Relaxed structures from a DFT study of an O vacancy near the interface of HfO2 on Si(001)

They can include metastable forms and reference structures, such as a clean host or a free molecule. Learned potentials proposed many of the starting structures, and made any amorphous part.

A reaction's end (H6Hf39O89Si104), relaxed in r2SCAN:
238
Lattice="10.8885 0 0 0 10.8885 0 -0.3885 -0.5417 31.6355" pbc="T T T"
O 1.318 9.327 0.155
O 1.186 4.128 0.267
Si 7.632 8.371 0.373
Si 0.16 10.47 0.395
Si 5.354 10.702 0.417
Si 2.409 3.062 0.529
Si 10.868 5.175 0.644
Si 7.441 3.163 0.731
Si 5.828 4.961 0.714
Si 2.386 8.203 0.684
Si 1.238 1.3 1.672
Si 9.321 9.465 1.684
Si 6.529 1.321 1.838
Si 9.3 4.011 1.917
Si 3.972 4.092 1.921
Si 6.691 6.781 1.889
Si 3.923 9.487 1.871
Si 1.137 6.729 1.968
Si 8.005 -0.039 3.107
Si 10.722 2.585 3.14
Si 2.546 -0.002 3.174
Si 5.275 8.107 3.224
Si 10.62 8.134 3.196
Si 5.21 2.641 3.28
Si 2.581 5.422 3.272
Si 8.044 5.453 3.291
Si 9.348 1.284 4.538
Si 1.184 3.994 4.532
Si 1.149 9.503 4.519
Si 6.658 9.495 4.528
Si 3.868 1.297 4.629
Si 6.621 4.043 4.573
Si 3.905 6.785 4.623
Si 9.375 6.785 4.653
Si 5.282 -0.065 5.922
Si 10.689 -0.059 5.926
Si 7.996 2.665 5.907
Si 10.748 5.377 5.931
Si 2.509 8.146 5.922
Si 7.977 8.145 5.948
Si 2.514 2.672 5.959
Si 5.259 5.393 5.956
Si 1.15 1.306 7.298
Si 6.632 1.307 7.294
Si 3.89 4.031 7.321
Si 9.357 4.027 7.272
Si 1.193 6.75 7.312
Si 6.623 6.771 7.296
Si 3.9 9.477 7.279
Si 9.341 9.481 7.321
Si 2.538 -0.051 8.628
Si 8 5.399 8.621
Si 7.977 -0.052 8.685
Si 5.264 2.659 8.667
Si 10.695 2.676 8.658
Si 2.543 5.395 8.697
Si 5.241 8.108 8.652
Si 10.699 8.104 8.67
Si 3.871 1.293 10.019
Si 9.345 1.326 10.03
Si 1.164 4.017 10.047
Si 6.644 4.055 9.989
Si 9.34 6.727 10.03
Si 1.201 9.473 10.001
Si 6.585 9.465 10.031
Si 3.921 6.75 10.054
Si -0.139 -0.03 11.349
Si 5.206 -0.068 11.396
Si 2.528 2.648 11.408
Si 7.991 2.718 11.369
Si 5.287 5.364 11.395
Si 10.701 5.38 11.418
Si 2.546 8.12 11.389
Si 7.928 8.058 11.368
Si 9.342 9.467 12.585
Si 6.545 1.397 12.655
Si 1.226 6.729 12.745
Si 1.185 1.298 12.816
Si 3.919 3.997 12.75
Si 9.345 4.028 12.813
Si 6.606 6.697 12.819
Si 3.864 9.457 12.817
Si 7.972 0.013 13.807
Si 10.676 8.123 13.959
Si 2.624 5.365 14.129
Si 2.532 -0.05 14.231
Si -0.138 2.701 14.191
Si 5.229 2.656 14.185
Si 7.966 5.333 14.223
Si 5.198 8.041 14.162
Si 6.668 9.561 15.147
Si 9.224 1.288 15.299
Si 9.452 6.737 15.4
Si 1.101 9.393 15.44
Si 1.294 4.047 15.571
Si 6.56 3.987 15.637
Si 3.918 1.281 15.655
Si 3.903 6.671 15.666
Si 8.1 8.305 16.427
Si 10.299 10.565 16.556
Si 0.328 5.862 16.708
Si 1.974 7.599 16.665
Si 5.561 -0.041 16.751
Si 7.68 2.264 16.791
Si 2.738 2.824 17.063
Si 5.079 5.118 17.15
O 9.156 9.444 17.195
O 6.651 1.067 17.344
H 1.549 1.676 17.285
O 6.974 7.585 17.315
O 3.979 3.929 17.645
O 10.512 0.385 18.029
H 8.392 2.811 17.973
O 5.035 9.841 17.954
H 2.14 8.015 18.076
O -0.012 5.459 18.233
O 5.701 5.717 18.551
H 2.505 2.747 18.672
Hf 5.975 7.975 19.005
Hf 1.027 1.431 19.319
Hf 9.204 10.232 19.303
O 7.706 8.964 19.38
O 1.721 10.362 19.456
O 3.921 7.909 19.572
O 10.631 2.874 19.692
Hf 3.711 10.027 19.675
O 4.335 1.112 19.82
O 8.579 6.155 19.84
O 8.088 0.915 19.878
Hf 10.132 4.882 19.962
O 6.005 3.032 20.05
Hf 3.967 3.236 20.214
O 10.118 8.775 20.315
O 2.516 4.638 20.477
Hf 6.855 4.969 20.451
O 8.538 3.777 20.638
O 5.506 9.784 20.623
O 10.553 0.436 20.702
Hf 6.244 0.958 20.744
O 6.517 7.135 20.74
O 2.116 2.032 20.984
O 4.847 5.088 21.078
Hf 3.353 6.659 21.138
Hf 8.375 7.866 21.162
Hf 9.241 2.018 21.351
Hf 0.874 9.634 21.447
O 0.369 5.316 21.532
O 1.544 7.694 21.563
O 2.954 10.119 21.587
O 7.683 9.891 21.855
O 7.346 1.951 22.174
O 4.057 2.911 22.24
Hf 1.683 3.847 22.256
O 4.434 7.723 22.328
O 9.167 6.393 22.408
O -0.2 2.857 22.516
O 6.939 4.954 22.498
O 5.249 0.518 22.616
Hf 3.199 0.899 22.725
Hf 5.726 9.157 22.735
O 3.056 5.472 22.932
O 10.247 8.79 22.871
Hf 0.191 6.81 22.989
O 1.113 -0.18 23.217
Hf 5.037 4.562 23.224
O 7.435 7.988 23.238
O 9.27 0.785 23.357
O 2.052 2.304 23.651
Hf 8.653 9.782 23.703
Hf 7.866 6.04 24.011
Hf 0.228 1.523 24.067
Hf 6.799 1.519 24.081
O 0.882 5.077 24.051
O 1.668 7.762 24.339
O 6.002 3.275 24.405
O 6.698 10.386 24.389
O 3.322 -0.222 24.473
O 5.753 6.025 24.504
O 4.995 8.624 24.748
O 9.958 6.691 24.831
Hf 2.638 6.021 24.948
O 3.688 4.27 25.088
O 8.572 4.448 25.208
Hf 1.677 9.608 25.255
O 0.277 2.896 25.527
O 5.152 1.357 25.588
O 8.021 1.538 25.743
O 8.872 9.641 25.697
O 0.739 0.432 25.767
Hf 10.542 4.838 25.76
O 7.676 7.069 25.838
Hf 4.795 10.299 25.889
Hf 5.7 7.287 26.088
Hf 4.41 3.02 26.399
O 1.436 5.692 26.548
O 3.687 6.863 26.485
Hf 9.433 7.799 26.565
O 0.367 8.748 26.717
Hf 7.825 3.308 26.837
O 3.066 9.524 26.773
O 5.967 4.21 26.893
O 6.25 9.227 27.042
Hf 8.031 -0.118 27.305
Hf 0.503 1.852 27.346
O 2.535 2.715 27.332
O 9.801 3.407 27.348
O 9.917 6.02 27.507
O 4.516 0.34 27.938
O 9.842 0.523 27.853
O 7.113 1.714 28.002
Hf 2.373 6.695 28.123
O 6.145 6.752 28.103
O 8.92 8.925 28.209
O 1.455 0.247 28.537
O 7.853 4.338 28.735
O 3.707 5.304 28.671
Hf -0.049 9.748 28.684
O 4.759 2.967 28.759
Hf 3.141 9.958 28.808
Hf 5.888 4.909 28.878
Hf 10.12 4.648 29.013
O 1.658 8.49 28.993
O 0.558 2.998 29.079
Hf 2.535 3.637 29.149
O 6.955 -0.43 29.191
O 1.232 5.389 29.181
O 4.381 8.441 29.212
Hf 6.369 8.495 29.174
Hf 5.661 1.182 29.275
O 7.484 7.353 30.479
O 10.227 10.253 30.513
O 4.429 -0.038 30.632
O 2.789 2.435 30.732
O 5.374 4.859 30.793
H 7.259 2.282 30.884
O 9.784 5.12 30.909
H 2.652 6.984 31.163
O 6.081 9.01 31.565

A reaction's end (H6Hf39O89Si104), relaxed in HSE06:
238
Lattice="10.8885 0 0 0 10.8885 0 -0.3885 -0.5417 31.6355" pbc="T T T"
O 1.314 9.323 0.184
O 1.176 4.114 0.301
Si 7.627 8.378 0.391
Si 0.164 10.471 0.407
Si 5.357 10.707 0.434
Si 2.406 3.06 0.548
Si 5.828 4.958 0.735
Si 10.867 5.17 0.659
Si 2.381 8.204 0.713
Si 7.435 3.164 0.77
Si 1.236 1.298 1.69
Si 9.32 9.467 1.696
Si 6.525 1.317 1.865
Si 9.298 4.013 1.937
Si 3.97 4.088 1.937
Si 6.687 6.783 1.903
Si 3.922 9.491 1.888
Si 1.132 6.723 1.986
Si 8.003 -0.045 3.122
Si 2.541 -0.005 3.189
Si 10.718 2.581 3.151
Si 5.268 8.104 3.236
Si 10.611 8.129 3.205
Si 5.201 2.635 3.295
Si 2.576 5.415 3.285
Si 8.037 5.452 3.302
Si 9.344 1.278 4.547
Si 1.18 3.987 4.541
Si 1.142 9.495 4.524
Si 6.654 9.488 4.537
Si 3.861 1.291 4.642
Si 6.614 4.038 4.579
Si 3.9 6.779 4.632
Si 9.368 6.781 4.663
Si 5.276 -0.074 5.926
Si 10.682 -0.07 5.929
Si 7.987 2.657 5.908
Si 10.741 5.368 5.933
Si 2.498 8.136 5.924
Si 2.506 2.663 5.967
Si 5.251 5.383 5.96
Si 7.969 8.137 5.956
Si 1.142 1.293 7.297
Si 6.625 1.297 7.293
Si 3.883 4.02 7.325
Si 9.349 4.016 7.269
Si 1.184 6.739 7.312
Si 6.614 6.758 7.296
Si 3.891 9.464 7.275
Si 9.335 9.471 7.323
Si 2.529 -0.067 8.622
Si 10.683 2.661 8.649
Si 7.99 5.384 8.616
Si 5.228 8.093 8.645
Si 7.968 -0.063 8.681
Si 5.256 2.644 8.665
Si 2.53 5.381 8.694
Si 10.689 8.089 8.667
Si 3.864 1.272 10.011
Si 9.336 1.314 10.023
Si 1.149 3.999 10.037
Si 6.636 4.039 9.983
Si 3.91 6.735 10.045
Si 9.328 6.71 10.022
Si 6.572 9.449 10.017
Si 1.195 9.456 9.993
Si 10.739 -0.049 11.332
Si 7.907 8.038 11.349
Si 5.197 -0.092 11.386
Si 2.516 2.627 11.386
Si 7.983 2.703 11.362
Si 5.274 5.347 11.381
Si 10.682 5.357 11.406
Si 2.537 8.101 11.378
Si 6.536 1.378 12.637
Si 9.323 9.446 12.554
Si 3.905 3.976 12.723
Si 1.214 6.701 12.721
Si 1.177 1.275 12.791
Si 9.326 4.015 12.813
Si 6.589 6.681 12.807
Si 3.861 9.428 12.81
Si 7.959 -0.013 13.784
Si 10.646 8.086 13.914
Si 2.6 5.328 14.101
Si 2.529 -0.07 14.2
Si 5.207 2.632 14.151
Si -0.136 2.683 14.163
Si 7.933 5.322 14.221
Si 5.186 8.008 14.169
Si 6.665 9.538 15.14
Si 9.222 1.271 15.257
Si 9.435 6.72 15.382
Si 1.08 9.348 15.367
Si 3.895 1.293 15.628
Si 1.317 3.989 15.554
Si 6.511 3.966 15.623
Si 3.871 6.612 15.654
Si 8.117 8.312 16.428
Si 10.32 10.562 16.512
Si 1.93 7.546 16.609
Si 5.573 -0.033 16.728
Si 7.685 2.266 16.736
Si 0.307 5.799 16.66
Si 2.712 2.779 17.141
Si 5.029 5.068 17.186
O 9.178 9.467 17.186
H 2.958 10.562 17.204
O 6.663 1.078 17.296
O 7.012 7.613 17.352
H 2.355 10.279 17.556
O 3.937 3.878 17.778
H 8.406 2.813 17.912
O 10.627 0.402 17.963
H 2.097 7.972 18.02
O 5.104 9.873 17.976
O -0.05 5.428 18.19
O 5.687 5.71 18.541
Hf 5.991 8.035 19.012
Hf 9.242 10.261 19.275
Hf 1.009 1.454 19.386
O 7.734 9.013 19.403
O 3.922 7.955 19.562
O 1.683 10.362 19.575
O 10.606 2.884 19.714
Hf 3.715 10.067 19.681
O 8.106 0.924 19.877
O 4.361 1.141 19.85
Hf 10.135 4.905 19.949
O 8.6 6.19 19.858
O 6.029 3.058 20.073
Hf 4.006 3.273 20.201
O 10.124 8.812 20.315
O 2.536 4.665 20.466
Hf 6.868 5.003 20.459
O 8.545 3.813 20.639
O 5.504 9.803 20.621
O 10.531 0.458 20.713
O 6.535 7.164 20.727
Hf 6.267 0.96 20.759
O 2.139 2.099 20.915
O 4.858 5.115 21.079
Hf 3.366 6.685 21.128
Hf 8.39 7.9 21.168
Hf 9.239 2.048 21.355
O 0.377 5.338 21.521
Hf 0.888 9.642 21.46
O 1.551 7.712 21.573
O 2.99 10.146 21.608
O 7.648 9.925 21.887
O 7.357 1.965 22.187
O 4.056 2.942 22.235
Hf 1.7 3.883 22.247
O 4.449 7.734 22.322
O 9.17 6.415 22.417
O -0.185 2.87 22.508
O 6.94 4.977 22.506
O 5.268 0.539 22.632
Hf 3.227 0.911 22.742
Hf 5.726 9.172 22.752
O 3.063 5.5 22.925
O 10.228 8.801 22.865
Hf 0.189 6.826 22.991
O 1.128 -0.166 23.225
Hf 5.04 4.585 23.224
O 7.441 8.008 23.242
O 9.282 0.801 23.373
O 2.054 2.32 23.615
Hf 8.648 9.802 23.712
O 0.894 5.101 24.047
Hf 7.873 6.056 24.02
Hf 0.239 1.541 24.059
Hf 6.795 1.537 24.094
O 1.665 7.784 24.342
O 5.979 3.283 24.408
O 6.697 10.406 24.413
O 3.343 -0.198 24.48
O 5.771 6.036 24.515
O 9.966 6.697 24.837
O 5.005 8.633 24.759
Hf 2.64 6.046 24.945
O 3.692 4.3 25.079
O 8.581 4.461 25.223
Hf 1.69 9.629 25.26
O 0.291 2.909 25.525
O 5.159 1.372 25.61
O 8.875 9.649 25.703
O 0.759 0.456 25.761
O 8.014 1.552 25.757
Hf 10.553 4.85 25.764
O 7.689 7.085 25.844
Hf 4.817 10.31 25.899
Hf 5.713 7.295 26.101
Hf 4.423 3.049 26.387
O 1.448 5.712 26.547
O 3.695 6.874 26.486
Hf 9.449 7.811 26.566
O 0.373 8.776 26.712
O 3.081 9.542 26.771
Hf 7.847 3.316 26.86
O 5.986 4.205 26.91
O 6.254 9.221 27.054
Hf 8.054 -0.111 27.32
Hf 0.526 1.864 27.343
O 2.558 2.728 27.334
O 9.828 3.425 27.35
O 9.937 6.032 27.511
O 9.866 0.534 27.855
O 4.544 0.329 27.952
O 7.149 1.716 28.032
Hf 2.395 6.694 28.126
O 6.151 6.751 28.116
O 8.949 8.941 28.209
O 1.474 0.253 28.537
O 7.87 4.343 28.742
O 3.728 5.298 28.669
Hf -0.031 9.761 28.688
O 4.778 2.961 28.774
Hf 3.154 9.962 28.802
Hf 5.899 4.902 28.896
Hf 10.147 4.658 29.018
O 1.671 8.493 28.98
O 0.581 3.008 29.073
O 6.97 -0.437 29.193
Hf 2.555 3.636 29.159
O 1.259 5.389 29.184
O 4.381 8.442 29.218
Hf 6.365 8.495 29.184
Hf 5.685 1.178 29.283
O 7.475 7.365 30.498
O 10.253 10.256 30.522
O 4.453 -0.031 30.647
O 2.782 2.446 30.753
O 5.386 4.839 30.81
H 7.258 2.28 30.925
O 9.806 5.112 30.915
H 2.645 6.988 31.192
O 6.08 9.015 31.59

A reaction's end (H6Hf39O89Si104), relaxed in HSE06:
238
Lattice="10.8885 0 0 0 10.8885 0 -0.3885 -0.5417 31.6355" pbc="T T T"
O 1.323 9.336 0.185
O 1.179 4.123 0.304
Si 7.631 8.387 0.395
Si 0.165 10.477 0.406
Si 5.362 10.715 0.438
Si 2.406 3.068 0.551
Si 5.832 4.965 0.734
Si 10.868 5.178 0.658
Si 2.387 8.214 0.716
Si 7.44 3.172 0.772
Si 1.236 1.307 1.691
Si 9.324 9.476 1.7
Si 6.528 1.328 1.869
Si 9.301 4.024 1.941
Si 3.973 4.098 1.938
Si 6.689 6.792 1.904
Si 3.925 9.502 1.892
Si 1.133 6.734 1.985
Si 8.008 -0.032 3.125
Si 2.543 0.007 3.191
Si 10.721 2.593 3.155
Si 5.273 8.115 3.239
Si 10.616 8.141 3.209
Si 5.205 2.648 3.298
Si 2.58 5.428 3.285
Si 8.041 5.464 3.305
Si 1.184 4 4.543
Si 1.147 9.509 4.528
Si 6.659 9.501 4.539
Si 3.864 1.305 4.645
Si 9.348 1.292 4.551
Si 6.618 4.052 4.582
Si 3.903 6.793 4.634
Si 9.372 6.794 4.667
Si 5.28 -0.059 5.929
Si 10.687 -0.054 5.933
Si 7.992 2.672 5.913
Si 10.746 5.383 5.936
Si 2.505 8.152 5.928
Si 2.51 2.679 5.97
Si 5.256 5.399 5.962
Si 7.974 8.152 5.959
Si 1.146 1.311 7.302
Si 6.629 1.312 7.297
Si 3.888 4.038 7.326
Si 9.354 4.033 7.274
Si 1.19 6.756 7.315
Si 6.619 6.776 7.301
Si 3.897 9.481 7.281
Si 9.338 9.487 7.326
Si 2.534 -0.048 8.627
Si 7.996 5.403 8.62
Si 7.973 -0.046 8.685
Si 5.26 2.663 8.667
Si 10.69 2.68 8.657
Si 2.539 5.4 8.698
Si 5.236 8.112 8.652
Si 10.695 8.107 8.669
Si 3.868 1.296 10.014
Si 9.34 1.331 10.028
Si 1.159 4.02 10.041
Si 6.641 4.058 9.984
Si 9.336 6.73 10.025
Si 1.197 9.476 9.997
Si 6.58 9.469 10.026
Si 3.916 6.755 10.051
Si 10.744 -0.028 11.341
Si 5.201 -0.066 11.389
Si 2.522 2.648 11.397
Si 7.986 2.722 11.363
Si 5.282 5.365 11.386
Si 10.696 5.381 11.41
Si 2.541 8.124 11.381
Si 7.922 8.06 11.357
Si 6.539 1.401 12.644
Si 9.335 9.467 12.571
Si 3.913 3.996 12.734
Si 1.221 6.73 12.733
Si 1.179 1.299 12.804
Si 9.342 4.03 12.803
Si 6.602 6.7 12.805
Si 3.858 9.46 12.807
Si 7.965 0.012 13.791
Si 10.668 8.122 13.941
Si 2.617 5.363 14.109
Si 5.192 8.041 14.144
Si 2.524 -0.049 14.216
Si -0.142 2.701 14.176
Si 5.22 2.657 14.167
Si 7.961 5.336 14.206
Si 6.659 9.562 15.132
Si 9.22 1.285 15.279
Si 9.445 6.741 15.383
Si 1.092 9.389 15.418
Si 3.911 1.283 15.636
Si 1.29 4.048 15.55
Si 6.552 3.992 15.612
Si 3.898 6.666 15.637
Si 8.095 8.312 16.41
Si 10.293 10.563 16.541
Si 1.968 7.591 16.632
Si 5.552 -0.039 16.733
Si 0.319 5.858 16.686
Si 7.671 2.265 16.756
Si 2.739 2.831 17.037
Si 5.074 5.122 17.127
O 9.149 9.448 17.179
O 6.641 1.074 17.306
H 1.538 1.689 17.263
O 6.972 7.603 17.304
O 3.973 3.936 17.607
H 8.378 2.806 17.941
O 5.031 9.856 17.948
O 10.517 0.373 18.014
H 2.155 8.007 18.041
O -0.029 5.452 18.208
O 5.694 5.719 18.526
H 2.524 2.738 18.649
Hf 5.978 7.973 18.997
Hf 1.028 1.427 19.309
Hf 9.206 10.228 19.293
O 7.713 8.954 19.381
O 1.731 10.369 19.447
O 3.925 7.918 19.567
O 10.632 2.869 19.688
Hf 3.719 10.031 19.677
O 4.342 1.115 19.839
O 8.585 6.146 19.849
O 8.09 0.903 19.883
Hf 10.136 4.875 19.947
O 6.005 3.03 20.069
Hf 3.97 3.236 20.223
O 10.116 8.78 20.314
O 2.522 4.642 20.479
Hf 6.86 4.964 20.46
O 8.545 3.772 20.631
O 5.511 9.788 20.622
O 10.559 0.434 20.685
O 6.522 7.124 20.724
Hf 6.247 0.956 20.754
O 2.12 2.041 20.969
O 4.85 5.088 21.079
Hf 3.358 6.662 21.136
Hf 8.374 7.861 21.158
Hf 9.247 2.013 21.344
Hf 0.871 9.63 21.443
O 0.365 5.311 21.524
O 1.542 7.693 21.559
O 2.947 10.122 21.581
O 7.679 9.878 21.861
O 7.358 1.938 22.185
O 4.045 2.919 22.242
Hf 1.682 3.847 22.251
O 4.44 7.725 22.322
O 9.168 6.396 22.414
O -0.196 2.849 22.51
O 6.938 4.949 22.504
O 5.247 0.519 22.619
Hf 3.194 0.895 22.721
Hf 5.73 9.154 22.738
O 3.058 5.481 22.929
O 10.252 8.788 22.867
Hf 0.19 6.808 22.985
O 1.122 -0.181 23.214
Hf 5.033 4.568 23.225
O 7.437 7.982 23.235
O 9.289 0.77 23.352
O 2.05 2.3 23.641
Hf 8.653 9.777 23.699
O 0.886 5.081 24.049
Hf 7.869 6.036 24.016
Hf 0.232 1.52 24.062
Hf 6.785 1.516 24.088
O 1.663 7.762 24.338
O 5.966 3.262 24.41
O 6.704 10.384 24.38
O 3.329 -0.228 24.47
O 5.767 6.018 24.51
O 9.959 6.68 24.832
O 5.008 8.617 24.754
Hf 2.633 6.026 24.944
O 3.688 4.283 25.081
O 8.575 4.442 25.22
Hf 1.681 9.61 25.251
O 0.277 2.89 25.527
O 5.155 1.344 25.603
O 8.01 1.535 25.744
O 8.871 9.631 25.695
O 0.75 0.434 25.76
Hf 10.545 4.832 25.762
O 7.683 7.065 25.84
Hf 4.798 10.288 25.892
Hf 5.709 7.279 26.096
Hf 4.42 3.026 26.38
O 1.44 5.692 26.546
O 3.689 6.858 26.484
Hf 9.443 7.795 26.562
O 0.367 8.755 26.713
O 3.07 9.524 26.77
Hf 7.839 3.3 26.855
O 5.978 4.189 26.906
O 6.25 9.211 27.045
Hf 8.046 -0.127 27.309
Hf 0.519 1.848 27.342
O 2.553 2.711 27.331
O 9.818 3.409 27.351
O 9.93 6.015 27.508
O 9.858 0.517 27.849
O 4.532 0.318 27.948
O 7.139 1.701 28.017
Hf 2.382 6.678 28.121
O 6.146 6.74 28.114
O 8.938 8.925 28.204
O 1.466 0.238 28.536
O 7.861 4.33 28.738
O 3.719 5.288 28.67
Hf -0.04 9.745 28.684
O 4.771 2.95 28.774
Hf 3.147 9.948 28.8
Hf 5.89 4.89 28.891
Hf 10.139 4.644 29.017
O 1.667 8.477 28.979
O 0.575 2.993 29.071
O 6.967 -0.446 29.186
Hf 2.549 3.623 29.154
O 1.25 5.375 29.181
O 4.388 8.444 29.226
Hf 6.37 8.486 29.178
Hf 5.677 1.165 29.276
O 7.48 7.372 30.503
O 10.248 10.248 30.52
O 4.455 -0.027 30.651
O 2.779 2.446 30.755
O 5.389 4.841 30.808
H 7.264 2.286 30.929
O 9.802 5.11 30.913
H 2.653 6.997 31.197
O 6.085 9.023 31.599
